Simulation summary

| Formula | Symmetry | Functional | Result |
|---|---|---|---|
| Rh2FeIn | Fm-3m | r2SCAN | ρ_calc 10.46 g/cm³; energy relative to the most stable decomposition products 18 meV atom⁻¹; energy of cohesion 4.84 eV atom⁻¹; density of states at the Fermi level 1.02 per eV per atom |
| Ru₂CuSi (ruthenium copper silicide) | Fm-3m, No. 225 | r2SCAN | ρ_calc 9.83 g/cm³; energy of cohesion 5.51 eV atom⁻¹; density of states at the Fermi level 1.007 per eV per atom |
| NaRuO₃ (sodium ruthenium oxide) | R-3, No. 148 | r2SCAN | ρ_calc 4.66 g/cm³; energy relative to the most stable decomposition products -23 meV atom⁻¹; energy of cohesion 4.59 eV atom⁻¹ |
| Ba₃MoN₃ (barium molybdenum nitride) | P6₃/m, No. 176 | r2SCAN | ρ_calc 5.31 g/cm³; energy of cohesion 4.64 eV atom⁻¹; density of states at the Fermi level 0.133 per eV per atom |